| Crystal | Space group | System | Method | Remark | Energy of formation [eV] |
|---|---|---|---|---|---|
| tetragonal Al4Fe3Zn | P4/mmm, No. 123 | neutral zinc-on-iron antisite defect (site 2 of 3), 32-atom cell, from the pure elements | r²SCAN | doubtful | -0.68 |
| ZrNb4VN6 | R3 | neutral N vacancy (site 1 of 2), 48-atom cell, from the pure elements | GGA-PBEsol | - | 2.97 |
| tetragonal C3N3Ti4V2 | P4mm, No. 99 | neutral titanium monovacancy (site 2 of 4), 48-atom cell, from the pure elements | HSE | doubtful: it includes the strain energy of another functional's geometry | 6.82 |
| trigonal Au3Ga6Sr2 | P31m, No. 157 | neutral strontium monovacancy, 33-atom cell, from the pure elements | MACE-MPA-0 (machine-learned potential) | - | 2.81 |
| monoclinic Pb8S5SeTe2 | P2/m, No. 10 | neutral tellurium-on-sulfur antisite defect (site 3 of 3), 32-atom cell, from the pure elements | r²SCAN | - | 0.35 |
| orthorhombic P6Pd5PtSr4 | Immm, No. 71 | neutral interstitial strontium, 32-atom cell, from the pure elements | r²SCAN | - | 3.32 |
| orthorhombic Mg14SnY | Amm2, No. 38 | neutral carbon in an interstitial position, 32-atom cell, from the pure elements | TM | doubtful: it includes the strain energy of another functional's geometry | 0.41 |
| Y4In2O | I4/mmm | neutral Y-on-In antisite, 35-atom cell, from the pure elements | SevenNet-l3i5 (machine-learned potential) | - | 1.89 |
| trigonal Hf4S4Se6Ti | P3m1, No. 156 | neutral hafnium monovacancy (site 1 of 4), 45-atom cell, from the pure elements | SevenNet-l3i5+D3(BJ) (machine-learned potential) | - | 7.34 |
| tetragonal CaP2Pt4 | P42/mnm, No. 136 | neutral phosphorus monovacancy, 28-atom cell, from the pure elements | LAK | doubtful: it includes the strain energy of another functional's geometry | 1.13 |
| hexagonal Ru3Ta | P63/mmc, No. 194 | neutral tantalum-on-ruthenium antisite defect, 24-atom cell, Ru-rich | TM | doubtful: it includes the strain energy of another functional's geometry | 0.47 |
| monoclinic Ba2CaO6Ta | C2/m, No. 12 | neutral interstitial barium, 30-atom cell, from the pure elements | SevenNet-l3i5 (machine-learned potential) | - | 1.41 |
| tetragonal Ca4InZn3 | I4/mmm, No. 139 | neutral calcium monovacancy, 32-atom cell, from the pure elements | MACE-MPA-0 (machine-learned potential) | - | 1.57 |
| tetragonal AgCu5Ni | I4mm, No. 107 | neutral silver monovacancy, 35-atom cell, from the pure elements | r²SCAN+SOC | doubtful: it includes the strain energy of another functional's geometry | 0.43 |
| Sb3Se4 | R-3m | neutral Se vacancy (3-fold site), 49-atom cell, Se-rich | rev-vdW-DF2 | doubtful: it includes the strain energy of another functional's geometry | 1.06 |
| cubic ordered W0.25Mo0.75 | Pm-3n, No. 223 | neutral tungsten-on-molybdenum antisite defect, 32-atom cell, W-rich | PET-MAD-S 1.6 (machine-learned potential) | - | 0.16 |